Simulation summary

When a 2D form of In3AlGa2S3Se3 is calculated with DFT-PBEsol (remark: doubtful), the E_vac − E_VBM is 5.6 eV.
We ran DFT-PBEsol on a Si2N2O(010) slab (space group No. 36) (film 5.5 angstroms in thickness) and found that its E_vac − E_VBM is 6.4 eV.
When the (001) facet of baddeleyite (ZrO2) (film 8.0 angstroms in thickness) is calculated with DFT-PBE (remark: doubtful: the cells may differ in a second way, such as a distortion that only some of them made, so their differences needn't come from the stated change), the E_vac − E_VBM is 7.1 eV.
We ran DFT-PBEsol on a Ge2STe(010) slab (space group No. 8) (film 9.9 angstroms in thickness) and found that its E_vac − E_VBM is 4.7 eV.